Simulation summary

CaGeBr₄ [C2/m, no. 12] / rVV10 / calculated band-gap energy: 2.53 eV
Pb5S2Se3 [I4/mmm] / r2SCAN50 / calculated band-gap energy: 2.50 eV
CuSnSb [Pmn2₁, no. 31] / HSE06 / calculated band-gap energy: 0.00 eV
Ca₃Sn₂PbS₆ [C2/m, no. 12] / PBEsol / calculated band-gap energy: 0.00 eV
RbTaOI₂Br₂ [C2, no. 5] / DD-RSH-CAM / calculated band-gap energy: 2.64 eV
SrCaNCl [R-3m, no. 166] / revTPSS / calculated band-gap energy: 2.06 eV
MnAu₄ [C2/m, no. 12] / HSEsol (remark: not the ground state) / calculated band-gap energy: 0.00 eV
V₃PtS₃Se₅ [P3m1, no. 156], constrained to the Sn₃PtS₃Se₅ lattice / r2SCAN+rVV10 / calculated band-gap energy: 0.00 eV
CaPdF₆ [Fm-3m, no. 225], +1% (111) biaxial strain / PBEsol+DMFT / calculated band-gap energy: 3.50 eV
NbPt₂S₂Se₄ [P3m1, no. 156] / r2SCAN+D3(BJ) / calculated band-gap energy: 0.00 eV
CaYPtGa [Amm2, no. 38] / PBEsol / calculated band-gap energy: 0.00 eV
WRu₅ [P-62m, no. 189] / HSE06 / calculated band-gap energy: 0.00 eV